Calculated properties

- Sc$_{2}$Pt$_{4}$AlSi(010) slab [Amm2, orthorhombic], 7.1 Å film: HSE06 hybrid DFT calculated energy band gap 0.00 eV
- BaAuAl$_{6}$ [P4/mmm, tetragonal]: PBEsol+D3(BJ) electronic density of states near the Fermi level (within about 0.4 eV) 0.267 states/eV per atom
- CoPt, (001)-oriented slab, about 7 Å thick, with Ni for the outermost Pt: DFT (PBEsol) net magnetic moment μ 1.22 μB/atom
- IrNi3B2, (100) film, about 11 Å thick ({111} on the underlying cubic axes): EV93 calculated energy band gap 0.00 eV
- CoOsF6 [R-3], (11-20) surface, 5.2 Å film: r²SCAN+rVV10 largest atomic spin magnetic moment 2.616 μ_B
- MnFeCoNi [P3m1, trigonal]: PBEsol+DMFT largest long-lived d-shell local moment in the paramagnetic state 0.468 μ_B, maximum instantaneous local moment of a d shell 2.101 μ_B, quasiparticle mass renormalisation 1.674
- Ta2MoN3 [P-6m2], As substituting for N (next to 6 Ta), 1 in 12: r2SCAN meta-GGA electronic density of states near the Fermi level (within about 0.4 eV) 0.323 states/eV per atom
- K$_{2}$ScTlCl$_{6}$ [R3, rhombohedral], K-site Rb (site 1 of 2), 1 in 8: r²SCAN+rVV10 calculated largest gap near E$_{F}$ 3.700 eV, calculated energy of the lowest unoccupied state relative to the highest occupied state 3.700 eV
- Sr$_{2}$Cu [Pnma, orthorhombic], Sr-site La (site 1 of 2), 1 in 16: r²SCAN+SOC electronic density of states near the Fermi level (within about 0.4 eV) 0.868 states/eV per atom
- RbCl (rubidium chloride) [R3m, rhombohedral], Cl-site S (site 2 of 2), 25% S: LAK total spin magnetic moment of the cell 1 μ_B
- WMoSeTe3 [Pmn21], sheet, 1 layer: MVS harmonic mean of the directional hole effective masses 0.548 mₑ
- InGa$_{2}$Sb$_{3}$(110) slab [Cmc2$_{1}$, orthorhombic], 13.0 Å film: HSE06 hybrid DFT E$_{vac}$ − E$_{VBM}$ 4.89 eV
- KAuCl₂(100) [C2/m, #12], 16.3 Å thin film: DFT (PBEsol) E$_{vac}$ − E$_{VBM}$ 6.38 eV
- Ba$_{3}$SrPt$_{2}$O$_{9}$ [P$\bar{3}$m1, trigonal], Ba-site K (9-fold site), 1 in 6: vdW-DF-cx (remark: doubtful: it includes the strain energy of another functional's geometry) substitutional energy 4.04 eV
- SeS (selenium monosulfide) [P2$_{1}$2$_{1}$2$_{1}$, orthorhombic]: DD-r²SCANH calculated largest gap near E$_{F}$ 2.409 eV, calculated energy of the lowest unoccupied state relative to the highest occupied state 2.409 eV
- Cs2KInCl6 [Fm-3m]: HSE06 hybrid DFT formation energy from the elements -1.83 eV/atom
- Mg$_{3}$Ni$_{2}$In$_{2}$(10$\bar{1}$1) slab [R$\bar{3}$m, rhombohedral], 11.5 Å film: r2SCAN meta-GGA (remark: doubtful: the cells may differ in a second way, such as a distortion that only some of them made, so their differences needn't come from the stated change) γ$_{surf}$ 0.98 J/m^2
- BaCaZn(110) slab [C2/m, monoclinic], 8.5 Å film: HSE06 hybrid DFT (remark: doubtful: it includes the strain energy of another functional's geometry) γ$_{surf}$ 0.42 J/m^2
- WSTe [Pmma, orthorhombic], two-dimensional crystal, 2 layers: r2SCAN meta-GGA E$_{vac}$ − E$_{VBM}$ 5.04 eV
- IrCo5Ni4 [P3m1], Pd substituting for Ni (site 2 of 4), 8.33% Pd: r2SCAN meta-GGA electronic density of states near the Fermi level (within about 0.4 eV) 0.893 states/eV per atom, spin polarisation of the electronic states near the Fermi level -62.18 %, total spin magnetic moment of the cell 37.75 μ_B, largest atomic spin magnetic moment 2.097 μ_B
- TiS (titanium(II) sulfide) [P6$_{3}$/mmc, hexagonal], Ti-site Sn, 1 in 18: DFT (PBEsol) substitutional energy 5.01 eV
- Sc$_{8}$SnGe$_{3}$Se$_{4}$ [R$\bar{3}$m, rhombohedral]: PET-OMAD-S (machine-learned potential) Voigt–Reuss–Hill shear modulus 42.40 GPa, Hill-averaged Young's modulus 107.2 GPa, second-order elastic constant C$_{11}$ 119.6 GPa, second-order elastic constant C$_{12}$ 41.47 GPa, second-order elastic constant C$_{13}$ 59.00 GPa, second-order elastic constant C$_{33}$ 128.7 GPa
- Pd$_{2}$AuSn$_{4}$ [R$\bar{3}$m, rhombohedral], neutral Sn on the Au site, 28-atom cell: r2SCAN meta-GGA electronic density of states near the Fermi level (within about 0.4 eV) 0.334 states/eV per atom
- Sb$_{2}$Se$_{2}$Te [R$\bar{3}$m, rhombohedral], Se-site S, 1 in 14: r²SCAN+D3(BJ) lattice parameter a 4.107 Å, unit-cell parameter c 29.46 Å, average bond length at the dopant site (3 nearest neighbors) 2.679 Å, relative change in mean atomic volume -0.418 %